Computed values

Formula  Symmetry  Theory  Remark  Alloy formation enthalpy from the Pm parent compounds In₅BAs₆ and Ga₅BAs₆ [meV/atom]
In₄GaBAs₆  Pm  r²SCAN  doubtful: the cell and its end members may not have kept one structure  13.81
InGa₄BAs₆  Pm  HSE06  doubtful: it includes the strain energy of another functional's geometry  12.93
In₂Ga₃BAs₆  Pm  r²SCAN  doubtful: the cell and its end members may not have kept one structure  20.83